Calculated properties

We ran r2SCAN on Re incorporated on the C sublattice (Re_C) in 4H-CSi (2a site, CN = 4 (Si), d_avg = 1.89 Å) and found that its minimum Re–C interatomic distance in charge state +3 is 2.25 angstrom, its Re off-site displacement, q = +3 is 0.96 angstrom, its minimum Re–Si interatomic distance in charge state +2 is 2.24 angstrom, its Re off-site displacement, q = +2 is 0.93 angstrom, its minimum Re–Si interatomic distance in charge state +1 is 2.21 angstrom and its Re off-site displacement, q = +1 is 0.93 angstrom.